Simulation summary

Within DFT-r2SCAN, InAs:Cl (F-43m, [Cl] = 1.1×10²¹ cm⁻³, 6.25% of the As sublattice) (periodic array of neutral dopants, at the undoped r2SCAN+rVV10 lattice, lowest competing form, site symmetry 3m) (remark: not checked against measurements) is found to have an energy relative to the preferred form with site symmetry mm2 of 0.31 eV, a mean nearest-neighbor distance of Cl of 2.866 Å, a shortest nearest-neighbor distance of Cl of 2.739 Å, a longest nearest-neighbor distance of Cl of 3.247 Å and a displacement of Cl from the lattice site of 1.19 Å.